According to r²SCAN, Hf2AlC in R-3m (remark: metallic, and in good metals electrons carry most of the heat) has an electronic thermal conductivity by Wiedemann Franz at 300 K of 42 W/(m K), a bulk over shear modulus of 1.39, a longitudinal sound speed of 5.25 km/s, a transverse sound speed of 3.18 km/s, a mean sound speed of 3.52 km/s, a Debye temperature of 411 K and a minimum lattice thermal conductivity of 1.0 W/(m K).
According to r²SCAN, Zr8Bi2S in C2/m has a formation energy of -0.6 eV/atom.
According to r²SCAN, Ir2Zn3 in C2/m, No. 12 has a colour CIELAB (L*) of 80, a colour CIELAB (a*) of 0.00, a colour CIELAB (b*) of 1 and a colour CIELAB (C*) of 1.
According to r2SCAN+U, Fe2HfSnO6 in P1, No. 1 has an elastic constant (C44) of 74.4 GPa, an elastic constant (C55) of 93.2 GPa, an elastic constant (C66) of 84.6 GPa, an elastic constant (C14) of -0.3 GPa, an elastic constant (C15) of -2.4 GPa and an elastic constant (C16) of -5.4 GPa.
According to r²SCAN, Ba5Al in C2/m, No. 12 has a nearest neighbours (Ba–Al) of 3.52 Å and a nearest neighbours (Ba–Ba) of 3.97 Å.
At the r²SCAN level, K2BaPuO6 in P21/c, No. 14 shows a volume of 18 Å³/atom.
At the r2SCAN+rVV10 level, Li2TlInTe4 in I-4, No. 82 shows a theoretical band gap of 1.2 eV.
At the r²SCAN level, Heusler Fe2MnGe (remark: metallic, and in good metals electrons carry most of the heat) shows a bulk over shear modulus of 2.14, a longitudinal sound speed of 5.15 km/s, a transverse sound speed of 2.76 km/s, a mean sound speed of 3.08 km/s, a Debye temperature of 400 K and a minimum lattice thermal conductivity of 1.1 W/(m K).
At the r2SCAN+rVV10 level, BaMg2MnTe4 in Cmcm shows a volume of 30 Å³/atom.
At the HSE06 level, Ba2TcF8 in C2/m, No. 12 shows a theoretical band gap of 4.3 eV.
According to r²SCAN, Ba3PdIn3Sn2 in P-62m, No. 189 has a states at the Fermi level per eV per atom of its element (Ba 5d) of 0.49, a states at the Fermi level per eV per atom of its element (Pd 4d) of 0.24, a states at the Fermi level per eV per atom of its element (In 5s) of 0.11, a states at the Fermi level per eV per atom of its element (In 5p) of 0.58, a states at the Fermi level per eV per atom of its element (Sn 5s) of 0.024 and a states at the Fermi level per eV per atom of its element (Sn 5p) of 0.49.
According to r²SCAN, Ni5Ga3 in Pbam, No. 55 has a reflectance (450 nm) of 48 %, a reflectance (550 nm) of 58 %, a reflectance (633 nm) of 64 % and a reflectance (650 nm) of 65 %.
At the r²SCAN level, Ag3Au4Ga2 in C2/m shows a colour CIELAB (L*) of 89, a colour CIELAB (a*) of 2, a colour CIELAB (b*) of 9 and a colour CIELAB (C*) of 9.
According to HSE06, ZrNi5Si in P4/mmm, No. 123 has a theoretical band gap of 0.0 eV.
According to r²SCAN, NiPt5Zn2 in Pbam, No. 55 has a states at Fermi level with spin-orbit coupling of 0.73 per eV per atom and a cohesive energy with spin-orbit coupling of 4.49 eV/atom.
At the HSE06 level, C20H15BrO3S in P21, No. 4 shows a theoretical band gap of 3.9 eV.
At the r²SCAN level, ZrRuPtIn in I-4m2, No. 119 shows an interband ε2 (3 eV) of 17 and an interband ε2 (5 eV) of 12.
According to r2SCAN+rVV10, Ra3ThS7 in Imm2, No. 44 has an electron mass (along a) of 0.25 m_e, an electron mass (along c) of 1.2 m_e and an electron mass (along b) of 14 m_e.
According to r2SCAN+U shifted to the HSE06 gap, Li2CePuCl8 in P2/m, No. 10 has a refractive index at long wavelengths of 1.68, an electronic permittivity of 2.83, a refractive index at 589 nm of 1.70, a birefringence at long wavelengths of 0.065, a birefringence at 589 nm of 0.070 and a Abbe number of 49.
At the r2SCAN+rVV10 level, Nd2USe5 in Pnma shows a shear modulus of 35.7 GPa, a Young's modulus of 91.4 GPa, a Poisson ratio of 0.28, a density of 7.48 g/cm³, a hydrostatic bulk modulus of 68.2 GPa and a universal anisotropy index of 0.12.
At the r²SCAN level, ScPd6Au5 in Immm, No. 71 shows a mean Bader charge (Sc) of 1.70 e, a mean Bader charge (Pd) of -0.10 e and a mean Bader charge (Au) of -0.22 e.
According to r²SCAN, SrPuV2O8 in I-4m2, No. 119 has a volume of 14 Å³/atom.
At the r²SCAN level, Ti3Ge in Pm-3m, No. 221 shows a states at the Fermi level of 0.84 per eV per atom.
According to r2SCAN shifted to the HSE06 gap, Cs2Cu(SO4)2·6H2O in P21/c, No. 14 has a refractive index at long wavelengths of 1.48, an electronic permittivity of 2.20, a refractive index at 589 nm of 1.49, a birefringence at long wavelengths of 0.010, a birefringence at 589 nm of 0.010 and a Abbe number of 95. In experiments on it, the refractive index is 1.5048 (Tutton's salt, at 589 nm, least principal value) and the size of the birefringence is 0.0105 (monoclinic Tutton's salt, single crystal, at 589 nm).